formula; system; theory; remark; eQV_zz/h (⁵¹V) [MHz]
4H-carborundum; vanadium atom occupying a silicon lattice site neighboring a chlorine atom occupying a carbon lattice site, 4H polytype, charge -1, spin 3/2, on the hexagonal site of C and the hexagonal site of Si, about Cs symmetry, nucleus: V with 3 C at 1.99 to 2.00 Å and 1 Cl at 2.34 Å, part of the defect and with the most spin; r²SCAN on HSE06 geometries; not checked against measurements; 0.39